DFT results

Within ωB97M-V//r²SCAN+rVV10, the reaction O-SiH3* + NH3 → O-SiH2(NH2)* + H2 (co-reactant's ligand exchange; following O-H* + SiH3(NiPr2) → O-SiH3* + HNiPr2; the grafted Si is bonded to one O of the surface) on alpha-cristobalite SiO2 (101) surface, single silanol coverage 4.9 /nm² (slab model with a 1.63 nm² lateral cell) (remark: r2SCAN+rVV10 missed its lab check on barriers; a higher saddle may lie on the way) is found to have an activation energy with respect to the adsorbed reactant of 1.44 eV, a transition-state energy relative to the separated reactants of 0.79 eV and a ΔE‡_rev (adsorbed products) of 1.71 eV.